Computed values

| Formula | Case | Method | Result |
|---|---|---|---|
| post-reactive complex for RhCl3 + AlH(CH3)2 → RhHCl2 + Al(CH3)2Cl (ligand exchange, gas phase) | singlet | ωB97X-D3(BJ) | separation of the aluminum and chlorine atoms between which the reaction forms a bond 2.14 angstrom; Mayer bond order (MBO) of the Al–Cl bond created during the reaction 0.95 |
| gaseous AlCl(SMe)⁻ | singlet, anion of: chloro(methanethiolato)aluminium | ωB97X-D3(BJ) | d(Al–Cl) 2.271 angstrom; d(Al–S) 2.304 angstrom; angle Cl-Al-S 95 degrees |
| gaseous AlCl(NiPr2) | name: chloro(diisopropylamido)aluminium | ωB97X-D3(BJ) | d(Al–Cl) 2.123 angstrom; d(Al–N) 1.780 angstrom; angle Cl-Al-N 121 degrees |
| post-reactive complex for MoOCl3 + AlH3 → MoH(O)Cl2 + AlH2Cl (ligand exchange, gas phase) | doublet | ωB97X-D3(BJ) | separation of the aluminum and chlorine atoms between which the reaction forms a bond 2.09 angstrom; Mayer bond order (MBO) of the Al–Cl bond created during the reaction 1.20 |